W2TlInO2Br8 (P-1)
functional: BEEF-vdW
calculated band-gap energy: 0.00 eV

InMnI3 (C2/m)
functional: DFT-PBEsol
remark: not the ground state
shortest nearest-neighbor distance: 2.613 Å

Zr3Al2 (P4_2/mnm)
functional: DFT-HSE06
calculated band-gap energy: 0.00 eV
experiment: band gap 0 eV (metallic, no gap)

Cs2ZnP2Se6 (P-1), I replacing Se (I(Se)) (site 1 of 6), substituted fraction x = 1/24
functional: RS-DDH
remark: doubtful
calculated maximum bandgap in the neighbourhood of the Fermi energy: 1.295 eV
calculated energy gap between occupied and unoccupied states: 1.295 eV

Mg3BN3 (P4/mmm), (110) face, slab thickness = 6.5 Å
functional: DFT-PBEsol
electron affinity χ: 3.33 eV

Ti5In3 (P6_3/mcm), Pb replacing In (Pb(In)), substituted fraction x = 1/12
functional: r2SCAN+SOC
density of states within about 0.4 eV of the Fermi energy: 1.037 states/eV per atom

SrHgO2 (R-3m), Bi replacing Hg (Bi(Hg)), substituted fraction x = 1/7
functional: DFT-HSE06
calculated maximum bandgap in the neighbourhood of the Fermi energy: 1.678 eV
calculated energy gap between occupied and unoccupied states: 1.258 eV
net magnetic moment of the simulation cell (spin only): 1 μ_B
maximum atom-resolved spin moment: 0.302 μ_B

Sb2Te3, two-dimensional crystal
functional: LAK
calculated maximum bandgap in the neighbourhood of the Fermi energy: 0.840 eV
calculated energy gap between occupied and unoccupied states: 0.840 eV